DFT results

DFT-HSE06 gives Cl7F3Sb2 (No. 5) an electron complexity factor (HSE06) of 1, a HSE06 conduction-band effective mass in the light-mass direction of 0.51 m_0, a me* (HSE06, heaviest direction) of 1.22 m_0, a smallest HSE06 direct gap between the first and second conduction bands near the band edge of 0.75 eV, an assured Nv*K* for electrons (HSE06) of 1 and an assured HSE06 electron DOS effective mass of 0.80 m_0. DFT-HSE06 gives Ag2BeSe4Sn (No. 121) an electron complexity factor (HSE06) of 1, a HSE06 conduction-band effective mass in the light-mass direction of 0.12 m_0, a me* (HSE06, heaviest direction) of 0.25 m_0, a smallest HSE06 direct gap between the first and second conduction bands near the band edge of 1.73 eV, an assured Nv*K* for electrons (HSE06) of 1 and an assured HSE06 electron DOS effective mass of 0.14 m_0.